r²SCAN-D4/SMD//B3LYP-D4 with no outer waters gives the aqueous conversion of [Bi(NH3)2(OH)(H2O)3]²⁺ (roughly octahedral, singlet) to [Bi(NH3)2(OH)(H2O)2]²⁺ (square pyramidal, singlet) (balanced by liquid water) (remark: not checked against measurements) a standard Gibbs energy change at 25 °C of -1.6 kJ/mol.
HSE06 ΔSCF on r²SCAN geometries gives interstitial B in α-quartz SiO2 (P3221) (charge +1, atom: Si with 3 O at 1.61 to 1.66 Å and 1 Si at 2.33 Å, 2.4 Å from the defect) (remark: such values missed their lab check; the frozen core may make Si's shifts 10 to 20% too large) a core-level Si 2p binding-energy shift (relative to the perfect crystal) of 0.10 eV.
r2SCAN meta-GGA predicts that an O atom (bonded to 1 In, 1 Ga and 2 Zn; 2.70 Å from the defect) at interstitial H (charge +1; as a hydroxyl; nearest metals Zn at 2.3 Å, Ga at 2.4 Å, Zn at 2.9 Å, Zn at 3.0 Å and In at 3.0 Å) in amorphous In-Ga-Zn oxide (In:Ga:Zn = 2:1:1) (remark: not checked against measurements; a learned potential made the glass; the structure isn't a minimum in HSE06; without the cell's charged background, about 0.2 eV higher per unit of positive charge; with the core hole its sign may differ) has an initial-state O 1s binding-energy shift (relative to its element's mean in the defect-free film) of 0.40 eV and an initial-state O 1s binding-energy shift (relative to the same atom without the defect) of -0.15 eV.
r2SCAN meta-GGA predicts that V_O–2F complex near the interface of a-Al2O3 on a-InGaZnO4 (0.2 Å into the amorphous InGaZnO4 from interface 1) (remark: one site in one model; shallow levels aren't counted) has a stable charge with the Fermi level at the VBM of amorphous InGaZnO4 of 1 e and a stable charge with the Fermi level at the CBM of amorphous InGaZnO4 of 0.00 e.
r²SCAN ΔSCF on r²SCAN+rVV10 geometries gives a Si atom (in Cl4Si2; bonded to 2 Cl and Si, and to O of the surface; one of 2 alike) of reacted Si2Cl6 (split into Cl4Si2 (on O and Zr) and 2 × Cl (on Zr)) on bare m-ZrO2(-111) surface (coverage 0.75 per nm²) (remark: not checked against measurements; other products may be lower) a core-level Si 2p3/2 binding-energy shift (relative to Si bonded to 3 Cl and Si in gaseous Si2Cl6) of -1.38 eV, an initial-state part of the Si 2p3/2 shift (relative to Si bonded to 3 Cl and Si in gaseous Si2Cl6) of -0.45 eV and a final-state (screening) part of the Si 2p3/2 shift (relative to Si bonded to 3 Cl and Si in gaseous Si2Cl6) of -0.93 eV.
r²SCAN+rVV10 predicts that a free-standing rock-salt (Fm-3m) MgO(110) slab with 10 cation layers (2×2 cell, with 2 × (O replaced by NH) on each face per 50 Å² cell) (remark: not checked against measurements) has a surface stress along the cell's 5.92 Å edge (positive if tensile) of -4.77 N/m, a surface stress perpendicular to the cell's 5.92 Å edge (positive if tensile) of 4.74 N/m and a magnitude of the shear surface stress along the cell's 5.92 Å edge of 0.00 N/m.
B2GP-PLYP-D3(BJ)//ωB97X-D3(BJ) predicts that gaseous Si(SiH3)Cl3 (name: trichloro(silyl)silane) has a vertical ionization energy of 10.57 eV and an adiabatic ionization energy of 9.65 eV.
HSE06-D3(BJ)//r²SCAN+rVV10 predicts that the reaction O-H* + MoO2(acac)2 → O-MoO(OH)(acac)2* (MoO2(acac)2 = bis(acetylacetonato)dioxomolybdenum) on β-Si3N4(0001) surface terminated with 6.0 OH nm⁻² and 6.0 NH nm⁻² (1.50 nm² cell) (remark: not checked against measurements; the slab has a lower form) has a reaction energy (from the separated reactants to the adsorbed products) of -0.57 eV.